| crystal | system | functional | remark | result |
|---|---|---|---|---|
| interstitial H atom near the interface of a SiO2 layer on Si(110) | 0.2 Å into the Si from interface 1, bonded to 1 Si at charge +1, bonded to 1 Si at charge -1 | HISS | one site in one model; a metastable level in HSE06; its depth differs with its charge; the same calculation in HSE06 missed its lab check | E_t − E_v (0/-1), Si 0.94 eV |
| V_Si near the Si3N4/Si(001) interface | at a depth of 3.8 Å in the Si from interface 1 | TASK | one site in one model; the defect moves or rebonds away from this site; includes a wider rearrangement of the stack; the carrier is trapped on other atoms nearby; the same calculation in HSE06 missed its lab check | E_t − E_v (0/-1), Si 0.43 eV; E_t − E_v (-1/-2), Si 0.76 eV |
| interstitial H atom near the interface of a Si4O5N2 layer on Si(001) | 1.3 Å into the Si from interface 1, bonded to 1 Si at charge +1, bonded to 1 Si at charge -1 | TASK | one site in one model; one charge is only metastable; includes a wider rearrangement of the stack; a lower state of another sort isn't counted; not converged with the cell's size; its depth differs with its charge; the same calculation in HSE06 missed its lab check | E_t − E_v (0/-1), Si -0.33 eV |
| O vacancy close to the Si(001)/Al2O3 interface | 3.8 Å from the lower Si(001) interface (interface 2) into the amorphous Al2O3, bonded to 3 Al atoms | HSE06 | one site in one model; includes a wider rearrangement of the stack; not converged with the cell's size; an unsure charge correction; a lower structure may be missing; this method missed its lab check | E_t − E_v (+2/0), Si 0.39 eV; E_c − E(+2/0), Si 0.74 eV; (+2/0) charge transition level above the VBM of amorphous Al2O3 3.50 eV; E_C − E_t (+2/0, a-Al2O3) 1.93 eV |
| threefold-coordinated Si atom (Si_3≡Si•) near the interface of La-doped HfO2/SiO2 on Si(001) | depth 0.7 Å in the Si, upper (001) face against SiO2, interface 1 | TASK | one site in one model; one charge is only metastable; the same calculation in HSE06 failed its lab check | E_t − E_v (+1/0), Si -0.27 eV |
| O vacancy near the interface of Hf0.5Zr0.5O2/SiO2 on the (001) surface of Si | 0.4 Å into the amorphous SiO2 from interface 3, the second interface of SiO2 with Hf0.5Zr0.5O2, at a site bonded to 1 Hf + 1 Si + 1 Zr | HSE06 | one site in one model; one charge is only metastable; not converged with the cell's size; this method missed its lab check | E_t − E_v (+2/0), Si -0.18 eV; E_c − E(+2/0), Si 1.31 eV; (+2/0) charge transition level above the VBM of amorphous Hf0.5Zr0.5O2 3.11 eV; E_C − E_t (+2/0, a-Hf0.5Zr0.5O2) 2.20 eV; (+2/0) charge transition level above the VBM of amorphous SiO2 3.67 eV; E_C − E_t (+2/0, a-SiO2) 3.80 eV |
| interstitial H near the interface of pseudomorphic Si0.5Ge0.5 on Si(001) | 4.1 Å into the Si from interface 1, bonded to 2 Si at charge +1, bonded to 1 Si at charge -1 | HSE06 | one site in one model; a metastable level; this method missed its lab check | E_t − E_v (0/-1), Si 0.64 eV; E_c − E(0/-1), Si 0.49 eV |
| Si vacancy near the pseudomorphic Si0.75Ge0.25/Si(001) interface | Δz = 4.8 Å into Si from interface 1, site with coordination 4 (all Si) | HSE06 | one site in one model; this method missed its lab check | E_t − E_v (-1/-2), Si 0.88 eV; E_c − E(-1/-2), Si 0.25 eV |
| O vacancy close to the Si(001)/HfO2 interface | 0.3 Å into the amorphous HfO2 from interface 1, the upper (001) face of Si against HfO2 | r²SCAN | one site in one model; one charge is only metastable; the defect moves or rebonds away from this site; a nearby site is lower; the same calculation in HSE06 missed its lab check | E_t − E_v (+1/0), Si -0.45 eV |